Calculated properties

## (131) ordered K0.5Na1.5Al2Te3 surface (C2/m)
r2SCAN+rVV10 results
specific surface energy: 0.40 J/m²